DFT results

| Formula | System | Theory | Remark | Isotropic ³³S hyperfine constant [MHz] | b(³³S) [A∥ = a + 2b] [MHz] |
|---|---|---|---|---|---|
| wurtzite gallium mononitride | S_N–V_Ga, charge +1, spin 3/2, about C3v symmetry, nucleus: S with 3 Ga at 2.29 Å, part of the defect, 3.04 Å from the atom with the most spin | DD-PBE0 on HSE06 geometries | the ground state is unsure; the isotropic part lacks core polarization | 25.3 | 2.27 |
| beta-gallium sesquioxide | S_O center, charge +3, spin 1/2, on the O site with 3 Ga at a mean 1.91 Å, about C1 symmetry, nucleus: S with 1 O at 1.58 Å and 2 Ga at 2.36 to 2.51 Å, part of the defect and with the most spin | DFT-HSE06 | this charge is never the stable one; the isotropic part lacks core polarization | 29.6 | 67.4 |
| 4H-carborundum | S_C–S_C, 4H polytype, charge +1, spin 1/2, on the hexagonal site of C and the quasi-cubic site of C, about Cs symmetry, nucleus: S with 4 Si at 2.17 to 2.55 Å, part of the defect, 3.36 Å from the atom with the most spin | r2SCAN on HSE06 geometries | the isotropic part lacks core polarization | 3.92 | 0.11 |